Calculated properties

bare Rh(111), Ti atom (bonded to 4 I, and to 4 Rh of the surface) of intact adsorbed TiI4, coverage 1.01 per nm² by r²SCAN+rVV10 (remark: partly dissociated, with a bond stretched by over 18%; at best metastable, as a reacted form is lower) -> smallest bonded Ti–I distance 2.93 Å, distance from Ti to its farthest bonded I neighbor 3.21 Å, smallest r(Ti–Rh) to a substrate atom 2.18 Å, longest Ti–Rh bond length to the surface 3.13 Å, vertical distance above the highest heavy atom of the adsorbate-free surface 1.8 Å